Calculated properties

r2SCAN+D3(BJ) gives RbPaF₆ (Cmme, no. 67) (at 5 GPa) (remark: doubtful: two programs disagree under rVV10) a hole effective mass (harmonic mean over directions) of 6.798 mₑ.

TPSS gives Ag₂NiAu (P4/mmm, no. 123) (at 6 GPa) a volume per atom of 14.9 Å³ per atom.

WC gives NiSi2 (Fm-3m) (+0.75% biaxial strain in the (001) plane) a D(E) averaged from about 0.2 eV below to about 0.2 eV above E_F of 0.297 states/eV per atom, an average v_F of 6.777 10⁵ m/s, an energy relative to the unstrained structure of 0.709 meV atom⁻¹ and an avg. in-plane stress (+ = tension) of 1.111 GPa.

DFT-r2SCAN predicts that PuNi₅ (P6/mmm, no. 191) has a D(E) averaged from about 0.2 eV below to about 0.2 eV above E_F of 1.060 states/eV per atom, a DOS spin polarization near E_F of -0.81 % and a max. atomic spin moment m_s of 4.713 Bohr magnetons.

mBEEF predicts that MnC18N5H16O4 (P-1) (+4.5% uniaxial strain along [001]) (remark: doubtful) has a hole effective mass (harmonic mean over directions) of 1.473 mₑ.

DFT-PBEsol predicts that Cu₅Pt₇ (P3m1, no. 156) has a ρ_calc of 16.93 g/cc, a mean nearest-neighbor separation of 2.606 Å, a lattice parameter a of 2.692 Å, a length of lattice vector c of 26.31 Å and an average nearest-neighbor distance at the 12-coordinate Pt site of 2.727 Å.

DFT-r2SCAN predicts that ordered Mg₀.₂₅Cd₀.₇₅Se₀.₇₅Te₀.₂₅ (Amm2, no. 38) has a polycrystalline shear wave velocity of 1.738 km s⁻¹ and a Debye temperature from elastic constants of 187.9 K.

SevenNet-l3i5 (machine-learned potential) gives Co₃Ni₅Si₄ (P3m1, no. 156) a formation enthalpy of -0.50 eV atom⁻¹.

DFT-PBEsol predicts that VCrPt₆ (P4/mmm, no. 123) (+1.5% biaxial strain in the (001) plane, other dimensions held) has a calculated E_g of 0.00 eV.

OFR2 gives IrSnTe₄ (P2/m, no. 10) (remark: doubtful: it includes the strain energy of another functional's geometry) a formation enthalpy of -0.27 eV atom⁻¹.

PET-OMat-S (machine-learned potential) gives Lu₄PdPtAl₂ (Pmm2, no. 25) an isotropic shear modulus μ (Hill approximation) of 25.54 GPa, a Hill-averaged Young's modulus of 69.15 GPa, a polycrystalline Poisson's ratio ν (Hill average) of 0.354, a longitudinal wave speed c_L in a polycrystal of 3.366 km s⁻¹, a polycrystalline shear wave velocity of 1.601 km s⁻¹ and a Debye temperature from elastic constants of 191.4 K.

rSCAN gives SrBiFeNbO6 (R3) (-1.5% biaxial strain in the (0001) plane) a max. atomic spin moment m_s of 3.635 Bohr magnetons.

HSE12 gives Fe₆InSb (P4/mmm, no. 123) a net spin moment of 2.25 μB/atom.

SOGGA11 predicts that Hg3CdS4 (Amm2) (on the lattice of Hg3ZnS4) has a calculated min. direct gap of 0.806 eV.

mBEEF gives Ge₂Te (Cmcm, no. 63) (remark: doubtful: it includes the strain energy of another functional's geometry) a formation enthalpy of 0.01 eV atom⁻¹.

DFT-PBEsol gives La₃PtPd₈ (R-3m, no. 166) a volume per atom of 18.6 Å³ per atom.

TM gives Fe₄IrCoSi₂ (P-4m2, no. 115) a net spin moment of 1.24 μB/atom.

MACE-MPA-0 (machine-learned potential) predicts that Y₂SO₆ (I-42m, no. 121) has a minimum optical phonon frequency ω_min at the Γ point (imaginary modes negative) of 78.09 cm-1.

G0W0+BSE predicts that Al₂Hf₂O₇ (C2/m, no. 12) has a lowest direct exciton binding energy of 0.546 eV and an index of refraction n at a wavelength of 589 nm accounting for electron-hole attraction of 1.959.

Experimentally, NpN (Fm-3m) has a formation enthalpy of -305 kJ/mol (298.15 K, assessed value, from vaporisation data near 2000 K, vapour pressure measurements). MACE-MPA-0 (machine-learned potential) gives NaCl-type NpN a formation enthalpy of -1.19 eV atom⁻¹.

PET-OMat-S (machine-learned potential) predicts that Zr₆CN₄O (C2, no. 5) has a volume per atom of 12.3 Å³ per atom.

DFT-HSE06 predicts that PbZrSi2O7 (C2) has an average nearest-neighbor distance at the 4-coordinate Pb site of 2.435 Å.

DFT-PBEsol gives Mn₂Nb₅ (I4/mmm, no. 139) a D(E) averaged from about 0.2 eV below to about 0.2 eV above E_F of 1.179 states/eV per atom, a DOS spin polarization near E_F of 29.23 % and a max. atomic spin moment m_s of 0.811 Bohr magnetons.

r2SCAN+rVV10 predicts that Pb₆SSeTe₄ (Cm, no. 8) (-1% biaxial strain in the (100) plane) has an energy relative to the unstrained structure of 2.389 meV atom⁻¹ and an avg. in-plane stress (+ = tension) of -1.267 GPa.